r²SCAN+rVV10 gives an O atom (in C9H24HfN3O3; bonded to O and C, and to Hf of the surface) of the adsorbed product of the step O-Hf(NEtMe)3* + O3 → O-Hf(NEtMe)2(NMeCHMe-OOOH)* (earlier: Hf(NEtMe)4 binds at O-H and loses NEtMe as HNEtMe) on surface-hydroxylated m-HfO2(-111) (2.3 OH_t and 2.3 OH_br per nm²) (coverage 0.76 × 10¹⁴ cm⁻²) (remark: the product may have lower forms) a bond length d(O-O) of 1.48 Å, an interatomic distance between bonded O and C atoms of 1.49 Å, an O–Hf bond length to the surface of 2.55 Å and a height relative to the topmost heavy atom of the surface before adsorption of 0.7 Å.